reaction Al(CH3)* + H* → Al* + CH4* on Al-terminated θ-CuAl2(001) by RPBE//rev-vdW-DF2 (remark: this method puts whole depositions too far uphill) -> reaction energy (each species adsorbed separately) -0.51 eV
Mo (molybdenum) in Im-3m, cubic, free-standing (110) slab, 1.78 nm thick,, 8 layers of atoms, upper face decorated with ordered fluorine adatoms (7.1 nm⁻²), J ∥ [001], T = 300 K by PBEsol on rescaled r2SCAN geometries (remark: not checked against measurements) -> ballistic conductance per width 25.2 G₀/nm, ballistic conductance per cross-sectional area 1.10 ×10¹⁵ S/m², ratio to the bulk's ballistic conductance per area 0.841, ratio to the bulk's conductivity (at the same constant relaxation time) 0.661, ratio to the clean film's ballistic conductance (along the same crystal direction) 0.783
an isolated pair of neutral Cl and Cu atoms, lowest electronic state found, head-on collision, by centre-of-mass energy by scalar-relativistic ωB97M-V (remark: not checked against measurements) -> distance of closest approach (at 1 eV) 1.535 Å, distance of closest approach (at 3 eV) 1.474 Å, distance of closest approach (at 10 eV) 1.338 Å, distance of closest approach (at 30 eV) 1.145 Å, distance of closest approach (at 100 eV) 0.895 Å, distance of closest approach (at 300 eV) 0.691 Å
C in Fd-3m, As on C's site next to O on C's site, in its lowest form at each charge by DFT (r2SCAN) -> relaxation volume (charge +1, Fermi level at the valence band top) 12.7 Å³, relaxation volume (charge +1, Fermi level at the conduction band bottom) 13.6 Å³, slope of the formation energy with tensile biaxial strain in the (001) plane (charge +1, Fermi level at the valence band top, minimum over orientations) -799 meV/%, slope of the formation energy with tensile biaxial strain in the (001) plane (charge +1, Fermi level at the valence band top, maximum over orientations) -323 meV/%, slope of the formation energy with tensile strain under uniaxial stress along [110] (charge +1, Fermi level at the valence band top, minimum over orientations) -486 meV/%, slope of the formation energy with tensile strain under uniaxial stress along [110] (charge +1, Fermi level at the valence band top, maximum over orientations) -47 meV/%